Computed values

At the r2SCAN+rVV10 level, a tetragonal AgGaS2(110)/tetragonal CuAlS2(101) stack shows a work of separation W_sep of 0.586 J/m^2, a smallest cross-interface atomic separation of 2.26 Å and an interface dipole Δ of -0.621 eV.
According to r2SCAN+rVV10, a cubic NbC(100)/cubic GaN(100) stack (remark: this method failed a lab check: work of separation) has a work of separation W_sep of 3.06 J/m^2.